[r²SCAN] ScNi4Ge2 in P42/mnm: modulus of rigidity (G) = 60 GPa, elastic modulus (E) = 162 GPa